Simulation summary

Q: What does r²SCAN with HSE06 band edges give for Mg on Al's site in Rb2NaAl6F21 (C2) (site 4c at 0.19 0.72 0.31) (remark: further charges may be stable; By its imaginary polar vibration the perfect crystal would distort at 0 K, and these numbers are for the undistorted form)?
A: The PL FWHM (300 K, electron capture, initial charge 0) is 0.82 eV.

Task: estimate the r²SCAN result for the CrB-type LaGa(110) surface (Cmcm, no. 63) (La termination above Ga).
Answer: change in distance of the outermost La atoms from the slab midplane on relaxation -0.34 Å